Calculated properties

a-In–Ga–Zn–O with cation ratio In:Ga:Zn = 1:1:4, O atom (of those within 4 Å) whose 1s level changes most at an O vacancy (charge 0) by LAK with a full core hole on r2SCAN geometries (remark: such values missed their lab check; a learned potential made the glass; some sites may ionize in a larger cell; some sites include a lasting rearrangement of the glass) → mean O K-edge absorption onset over 25 sites (cross-section threshold 0.25 Mb, 1 eV broadening, calibrated to the measured ZnO peak) 531.80 eV, 25-site minimum of the O K-shell photoabsorption threshold Eth (0.25 Mb crossing, 1 eV smearing, calibrated to the experimental ZnO peak position) 531.18 eV, onset energy E_onset of the O K absorption edge at 0.25 Mb (largest of 25 site values, 1 eV broadening, calibrated against the measured ZnO peak) 532.66 eV, O K-edge NEXAFS onset scatter (1σ, N = 25 sites) 0.39 eV, mean O K-edge onset energy of the 5 sites coordinated by 1 Ga and 3 Zn (at a cross section of 0.25 Mb, 1 eV broadening, aligned to the experimental ZnO peak) 532.17 eV, mean O K-edge onset energy of the 3 sites coordinated by 2 In and 2 Zn (at a cross section of 0.25 Mb, 1 eV broadening, aligned to the experimental ZnO peak) 531.52 eV